Simulation summary

formula & symmetry & functional & remark & E_mix (ref. LiO and NaO, both P63/mmc) [meV/atom] \\
\hline
ordered Na0.5Li0.5O & Cmcm, #63 & DFT-r2SCAN & doubtful: it includes the strain energy of another functional's geometry & 98.53 \\